Formula & Case & Functional & Remark & Result \\
\hline
Al–N(CH₃)₂ bond cleavage, Al(N(CH₃)₂)* → Al* + N(CH₃)₂*, on Al/Sc-terminated Al₃Sc (111) & - & optB88-vdW//rev-vdW-DF2 & the same calculation in rev-vdW-DF2 missed its lab check & E_a from the adsorbed reactant 0.46 eV \\
dissociation of adsorbed SiFI₃ into SiFI₂* and I* on Si-terminated t-MoSi₂(112) (tetragonal) & - & rev-vdW-DF2 & this method missed its lab check; an adsorbate has partly split & E_a from the adsorbed reactant 0.02 eV \\
the reaction CH4* → CH3* + H* on Rh(111) precovered with 6.0 CH3 per nm² & 1.01 nm² cell & RPBE//rev-vdW-DF2 & the search may have missed a lower arrangement of the layer; the reactant is unbound in this method, so this means little & E_a from the adsorbed reactant 0.89 eV \\
reaction Ru(Me-amd)* → Ru* + Me-amd* on Ru(10-11) & Me-amd: N,N'-dimethylacetamidinate & r2SCAN+rVV10//rev-vdW-DF2 & the same calculation in rev-vdW-DF2 missed its lab check & E_a from the adsorbed reactant 0.54 eV \\
SiCl₃I* -> SiCl₃* + I* on IrSi(011) with Si termination, in the b < a < c setting & - & RPBE//rev-vdW-DF2 & the reactant is unbound in this method, so this means little & E_a from the adsorbed reactant 0.44 eV \\
HCHO* → HCO* + H* on the Al-terminated Al₃Ti(110) surface & - & r2SCAN+rVV10//rev-vdW-DF2 & the same calculation in rev-vdW-DF2 missed its lab check & E_a from the adsorbed reactant 0.86 eV; apparent activation barrier, referenced to the gas-phase reactant -0.83 eV \\
Br loss from adsorbed MoO₂(NH)Br to give MoO₂(NH)* and Br* on β-Mo₂N(001) with Mo/N termination & - & optB88-vdW//rev-vdW-DF2 & the same calculation in rev-vdW-DF2 missed its lab check; the program warned about an electronic state & E_a from the adsorbed reactant 0.07 eV \\
Al(CH₃O)Cl* → Al(CH₃O)* + Cl* on the Al-terminated Al₃Ta(110) surface & - & optB88-vdW//rev-vdW-DF2 & the same calculation in rev-vdW-DF2 missed its lab check; the top lies below the separated reactants or products & E_a from the adsorbed reactant 0.74 eV \\